| compound | space group | case | functional | remark | result |
|---|---|---|---|---|---|
| Nb₃AsP₂ | Imm2 | +2% uniaxial strain along [100], other dimensions held | GGA-PBE | - | computed Eg 0.00 eV |
| strontium tin oxide (SrSnO₂) | P4mm | - | GGA-PBE | doubtful | orientationally averaged effective hole mass (harmonic average) 0.682 m0 |
| indium gallium nitride (InGa₃N₄) | Pm | -1% uniaxial strain along [010] | SCAN | - | atomic volume 12.3 Å3/atom |
| GeSi₅C₅Sn | R3 | -1% biaxial strain in the (0001) plane | GGA-PBE | - | static εr 12.7 |